Computed values

We ran HSE06 on the niobium tungsten titanium oxide NbWTi₂O₈ (Cmm2, #35) and found that its density of states N(E) averaged over approximately E<sub>F</sub> ± 0.4 eV is 0.160 states/eV per atom.

When the (100) surface of BaMg5Au2 (Immm) (10.8 Å film) is calculated with PBEsol, the calculated band gap E<sub>g</sub> is 0.00 eV.

When Ag<sub>3</sub>Sn(0001) (P6<sub>3</sub>/mmc, No. 194) (9.5 Å thick film) is calculated with HSE06 (remark: doubtful: it includes the strain energy of another functional's geometry), the surface energy γ is 0.62 J/m².

We ran HISS on Sc<sub>2</sub>Zr<sub>3</sub>N<sub>4</sub>(10-10) (P-3m1, No. 164) (5.6 Å thick film) and found that its density of states N(E) averaged over approximately E<sub>F</sub> ± 0.2 eV is 0.334 states/eV per atom.